We ran r2SCAN meta-GGA on Pd14AuSb in Amm2 and found that its theoretical VBM–CBM gap is 0.00 eV.

When orthorhombic CsGdMgSe₃ in Cmcm, No. 63 is calculated with r²SCAN+rVV10, the E_form is -1.82 eV atom⁻¹.

We ran r2SCAN meta-GGA on Ti2AuN in Cmcm and found that its modulus of rigidity (G) is 77.6 GPa, its Young's modulus (Y) is 205 GPa, its transverse contraction ratio is 0.32, its density is 9.60 g/cm3, its bulk modulus (K) is 187 GPa and its universal anisotropy is 1.5.

When monoclinic HfCoZn₁₁ in C2/m, No. 12 is calculated with r2SCAN meta-GGA, the E_form is -0.11 eV atom⁻¹.

When orthorhombic SrAuZn₂Ga in Imm2, No. 44 is calculated with r2SCAN meta-GGA, the per-atom electron population of the occupied Ga(4p) states is 3.2 and the normalized first moment of the occupied Ga 4p projected density of states about E_F is -2.50 eV.

We ran r2SCAN meta-GGA on SrCoZn11 in C2/m and found that its mean atoms-in-molecules (AIM) basin volume for Sr is 17.7 Å^3, its mean atoms-in-molecules (AIM) basin volume for Co is 14.2 Å^3 and its mean atoms-in-molecules (AIM) basin volume for Zn is 15.5 Å^3.

When tetragonal CrFeRh₂ in I4/mmm, No. 139 is calculated with r2SCAN meta-GGA, the net magnetic moment μ is 0.00 μB per atom.

We ran r²SCAN+rVV10 shifted to the HSE06 gap on RbInPaCl6 in P-31c and found that its photon energy at which the direct absorption coefficient reaches 1 μm⁻¹ is 4.59 eV, its theoretical absorption edge offset above E_g is 1.32 eV, its photon energy at which the direct absorption coefficient reaches 10 μm⁻¹ is 5.27 eV, its absorption coefficient at 589 nm from direct transitions is 0.00 per μm and its ideal PCE at 0.5 μm absorber thickness (direct transitions only) is 0.2 %.

We ran r2SCAN meta-GGA on monoclinic Ag₃MnCr₂Se₆ in C2/m, No. 12 and found that its magnetisation μ_0M is 0.49 T and its spin polarization at the Fermi level is 97 %.

When triclinic HgCr₂(P₂O₇)₂ in P-1, No. 2 is calculated with r²SCAN+U shifted to the HSE06 gap, the principal refractive index at 589 nm (20° from a) is 1.77, the index of refraction at 589 nm for light polarized 30° from the c-axis is 1.79 and the refractive index for 589 nm light polarised at an angle of 26° to the b-axis is 1.82.

When Sr2Ag3Ge in Pmm2 is calculated with r2SCAN meta-GGA, the mean atoms-in-molecules (AIM) basin volume for Sr is 20.0 Å^3, the mean atoms-in-molecules (AIM) basin volume for Ag is 28.8 Å^3 and the mean atoms-in-molecules (AIM) basin volume for Ge is 29.1 Å^3.

When monoclinic lanthanum sesquiselenide in P2₁/m, No. 11 is calculated with r²SCAN+rVV10 shifted to the HSE06 gap, the static refractive index n(0) is 2.65, the optical dielectric constant is 7.04, the refractive index n (λ = 589 nm) is 2.95, the Δn (long-wavelength limit) is 0.060, the birefringence at 589 nm is 0.049 and the photon energy at which the direct absorption coefficient reaches 1 μm⁻¹ is 1.97 eV.

When monoclinic C₁₁H₁₆O₂ in P2₁, No. 4 is calculated with r²SCAN+rVV10, the m_h* (7° from a*) is 11 mₑ, the effective mass of holes at 7° to the c-axis is 25 mₑ and the hole mass along the b-axis is 27 mₑ.

We ran r²SCAN+U on tetragonal Rb₂FeCrF₆ in I4/mmm, No. 139 and found that its per-atom electron population of the occupied F(2p) states is 5.7 and its occupied F 2p band center relative to the valence band maximum is -5.67 eV.

When tetragonal Rh₂VIn in P4/mmm, No. 123 is calculated with r2SCAN meta-GGA, the mean atoms-in-molecules (AIM) basin volume for Rh is 17.6 Å^3, the mean atoms-in-molecules (AIM) basin volume for V is 9.5 Å^3 and the mean atoms-in-molecules (AIM) basin volume for In is 15.4 Å^3.

We ran r2SCAN meta-GGA on tetragonal MgRh₄Zn₂Al in P4/mmm, No. 123 and found that its V_zz at the Al nucleus is 0.06 ×10²¹ V/m², its asymmetry parameter of the electric field gradient at Al is 0.00, its size of the Al NMR quadrupolar coupling C_Q is 0.197 MHz and its highest-frequency Al NQR line is 0.059 MHz.